Calculated properties

tetragonal MnFeSbO₆ (P4₂nm) / r2SCAN+U / effective mass of holes in the a–b plane 1.6 m₀ / effective hole mass along the crystallographic c axis 2.0 m₀